Computed values

According to hybrid DFT (HSE06), a (001) slab of HfTiN (#12) (19.4 Å thick film) has a workfunction of 3.84 eV.

According to DFT (PBEsol), a (100) slab of IrB₂ (#59) (4.7 Å thick film) has a workfunction of 5.74 eV.

According to r2SCAN+rVV10, a (100) slab of Zr₂CoGa (#11) (10.2 Å thick film) has a workfunction of 3.80 eV.

At the DFT (LDA) level, a (110) slab of Y₂ZrAs₃ (#139) (11.2 Å thick film) shows a workfunction of 3.87 eV.

At the DFT (PBEsol) level, a (001) slab of Ta₃Ga₂N (#213) (7.0 Å thick film) shows a workfunction of 4.07 eV.

According to DFT (PBEsol), P(S) in a sheet of GdSI (sublattice concentration 1/12) has a workfunction of 6.12 eV.

At the DFT (r2SCAN) level, a (010) slab of SrMg₅In₂ (#71) (13.0 Å thick film) shows a workfunction of 3.51 eV.

According to hybrid DFT (HSE06), a (100) slab of Ti₅In₂Sn (#139) (10.3 Å thick film) has a workfunction of 4.22 eV.

According to DFT (r2SCAN), the (110) surface of V2Sn (I4/mmm) (6.9 Å film) has a workfunction of 4.54 eV.

At the DFT (PBEsol) level, a (100) slab of LaGa₃Al (#107) (4.5 Å thick film) shows a workfunction of 4.35 eV.

At the hybrid DFT (HSE06) level, a (001) slab of Nb₂O₂F₃ (#15) (13.4 Å thick film) shows a workfunction of 4.07 eV.

At the DFT (r2SCAN) level, a (100) slab of LaFeSn₃ (#107) (9.3 Å thick film) (remark: doubtful) shows a workfunction of 3.95 eV.

At the HSE12s level, a (112̄0) slab of ScPt₄Al₃ (#166) (4.3 Å thick film) shows a workfunction of 4.37 eV.

At the DFT (PBEsol) level, a (110) slab of Co₂ZnAl₃ (#123) (8.1 Å thick film) shows a workfunction of 4.71 eV.

At the DFT (r2SCAN) level, a (010) slab of MgRh₂Zn₃ (#11) (8.1 Å thick film) shows a workfunction of 4.29 eV.

At the DFT (r2SCAN) level, a (001)-oriented slab of TiZnBi (~14 Å slab cut parallel to {001} of the tetragonal parent structure, with Sn occupying the outermost Bi sites) shows a workfunction of 4.40 eV.

According to SCAN+rVV10, a (100) slab of YRh₂B₂C (#139) (3.7 Å thick film) has a workfunction of 4.25 eV.

According to WC, a (100) slab of RbO₂F₂ (#12) (10.0 Å thick film) has a workfunction of 5.86 eV.

According to hybrid DFT (HSE06), a (101) slab of Nb₄VIr₅ (#123) (11.2 Å thick film) has a workfunction of 4.13 eV.

According to DFT (r2SCAN), a (112̄0) slab of CoNi₃Cu₂ (#156) (3.7 Å thick film) has a workfunction of 4.32 eV.

At the hybrid DFT (HSE06) level, a (100) slab of Ti₇Rh (#71) (7.7 Å thick film) shows a workfunction of 3.48 eV.

At the DFT (PBEsol) level, a (101̄0) slab of CaNi₂Ga (#194) (10.6 Å thick film) shows a workfunction of 3.56 eV.

According to HISS, a (110) slab of ScHfP₂ (#141) (3.7 Å thick film) has a workfunction of 3.56 eV.

According to r2SCAN+SOC, a nanosheet of HfZr₂TiTe₈ (#10) (2 monolayers) has a workfunction of 4.95 eV.